DFT results

crystal	space group	method	interband ε2 (3 eV)	interband ε2 (5 eV)
PtNaF6	R-3	r²SCAN	1.5	0.00